{"compound": "isolated neutral Ti–Br atom pair", "system": "lowest electronic state found, relative to the separate atoms", "method": "scalar-relativistic ωB97M-V", "remark": "not checked against measurements", "interaction energy (1.2 Å apart) [eV]": 52.31, "interaction energy (1.3 Å apart) [eV]": 33.94, "interaction energy (1.4 Å apart) [eV]": 21.42, "interaction energy (1.5 Å apart) [eV]": 12.92, "interaction energy (1.6 Å apart) [eV]": 7.121, "interaction energy (1.8 Å apart) [eV]": 0.534}
{"compound": "isolated neutral Co–Hg atom pair", "system": "lowest electronic state found, relative to the separate atoms", "method": "scalar-relativistic ωB97M-V", "remark": "not checked against measurements", "interaction energy (0.35 Å apart) [eV]": 7681.0, "interaction energy (0.4 Å apart) [eV]": 5223.0, "interaction energy (0.45 Å apart) [eV]": 3680.3, "interaction energy (0.5 Å apart) [eV]": 2658.1, "interaction energy (0.6 Å apart) [eV]": 1419.5, "interaction energy (0.7 Å apart) [eV]": 782.0}
{"compound": "isolated neutral Sc–Tl atom pair", "system": "lowest electronic state found, relative to the separate atoms", "method": "scalar-relativistic MP2", "remark": "not checked against measurements; lacks spin-orbit coupling, which matters here", "interaction energy (1.8 Å apart) [eV]": 8.462, "interaction energy (2.2 Å apart) [eV]": 1.479, "interaction energy (2.4 Å apart) [eV]": 0.264, "interaction energy (2.6 Å apart) [eV]": -0.243}
{"compound": "isolated neutral Ca–Ta atom pair", "system": "lowest electronic state found, relative to the separate atoms", "method": "scalar-relativistic MP2", "remark": "not checked against measurements; lacks spin-orbit coupling, which matters here", "interaction energy (1 Å apart) [eV]": 138.9, "interaction energy (1.1 Å apart) [eV]": 89.50, "interaction energy (1.2 Å apart) [eV]": 58.38, "interaction energy (1.3 Å apart) [eV]": 38.38, "interaction energy (1.4 Å apart) [eV]": 25.00, "interaction energy (1.5 Å apart) [eV]": 16.25}